Calculated properties

compound	symmetry	functional	result
orthorhombic GaScYN<sub>3</sub>	Imm2	PET-MAD-S 1.6+D3(BJ) (machine-learned potential)	lowest optical phonon at the zone centre (negative if imaginary) -149.9 cm⁻¹
orthorhombic AlZn<sub>2</sub>	Immm	PBEsol	density of states within about 0.2 eV of the Fermi level 0.315 states/eV per atom; shear modulus (Hill average) 19.31 GPa; Young's modulus (Hill average) 53.87 GPa; Poisson's ratio (Hill average) 0.395; longitudinal speed of sound in a polycrystal 4.372 km/s; transverse speed of sound in a polycrystal 1.821 km/s